Calculated properties

Within PBEsol, perovskite CaTiO3 with 1 Sr for Ca and 1 Zr for Ti in 8 formula units (one quasi-random cell, stress-free) (remark: not checked against measurements; the perovskite cell's tilts and polarity may come from its cation order) is found to have an excess energy over a mechanical mixture of 0.875 perovskite CaTiO3 and 0.125 perovskite SrZrO3 of 58.4 meV per formula unit.